Calculated properties

NbRuPd [C2/m] by DFT (r2SCAN) → volume-specific absorption cross-section σ_abs/V of a small sphere in H₂O (400–700 nm) 8.0 μm²/μm³, volume-specific absorption cross-section σ_abs/V of a small sphere in H₂O (700–1350 nm) 3.3 μm²/μm³
Sn₃IrS₈ [R-3m] by r²SCAN+rVV10 → volume-specific absorption cross-section σ_abs/V of a small sphere in H₂O (400–700 nm) 3.6 μm²/μm³, volume-specific absorption cross-section σ_abs/V of a small sphere in H₂O (700–1350 nm) 4.3 μm²/μm³
Y2VNi9 [P4/mmm] by DFT (r2SCAN) → volume-specific absorption cross-section σ_abs/V of a small sphere in H₂O (400–700 nm) 9.6 μm²/μm³, volume-specific absorption cross-section σ_abs/V of a small sphere in H₂O (700–1350 nm) 3.0 μm²/μm³
Y₂CoPd [P4/mmm] by DFT (r2SCAN) → volume-specific absorption cross-section σ_abs/V of a small sphere in H₂O (400–700 nm) 20 μm²/μm³, volume-specific absorption cross-section σ_abs/V of a small sphere in H₂O (700–1350 nm) 8.0 μm²/μm³
Ba₃Zn₂Sb₂As₂ [C2/m] by r²SCAN+rVV10 → volume-specific absorption cross-section σ_abs/V of a small sphere in H₂O (400–700 nm) 8.0 μm²/μm³, volume-specific absorption cross-section σ_abs/V of a small sphere in H₂O (700–1350 nm) 1.5 μm²/μm³
SrGaSi [Pmmm] by DFT (r2SCAN) → volume-specific absorption cross-section σ_abs/V of a small sphere in H₂O (400–700 nm) 12 μm²/μm³, volume-specific absorption cross-section σ_abs/V of a small sphere in H₂O (700–1350 nm) 11 μm²/μm³
Sc5Pt2Sb [I4/mcm] by DFT (r2SCAN) → volume-specific absorption cross-section σ_abs/V of a small sphere in H₂O (400–700 nm) 17 μm²/μm³, volume-specific absorption cross-section σ_abs/V of a small sphere in H₂O (700–1350 nm) 6.2 μm²/μm³
AgCr₂Te₄ [Fd-3m] by r²SCAN+rVV10 → volume-specific absorption cross-section σ_abs/V of a small sphere in H₂O (400–700 nm) 13 μm²/μm³, volume-specific absorption cross-section σ_abs/V of a small sphere in H₂O (700–1350 nm) 9.0 μm²/μm³
ScNi₃Zn₉ [C2/m] by DFT (r2SCAN) → volume-specific absorption cross-section σ_abs/V of a small sphere in H₂O (400–700 nm) 16 μm²/μm³, volume-specific absorption cross-section σ_abs/V of a small sphere in H₂O (700–1350 nm) 4.9 μm²/μm³
Ti₃RhC [Imma] by DFT (r2SCAN) → volume-specific absorption cross-section σ_abs/V of a small sphere in H₂O (400–700 nm) 11 μm²/μm³, volume-specific absorption cross-section σ_abs/V of a small sphere in H₂O (700–1350 nm) 5.4 μm²/μm³
Ta6Ru5Pt [Immm] by DFT (r2SCAN) → volume-specific absorption cross-section σ_abs/V of a small sphere in H₂O (400–700 nm) 8.9 μm²/μm³, volume-specific absorption cross-section σ_abs/V of a small sphere in H₂O (700–1350 nm) 5.9 μm²/μm³
MgPd₆Pt [Fm-3m] by DFT (r2SCAN) → volume-specific absorption cross-section σ_abs/V of a small sphere in H₂O (400–700 nm) 19 μm²/μm³, volume-specific absorption cross-section σ_abs/V of a small sphere in H₂O (700–1350 nm) 2.6 μm²/μm³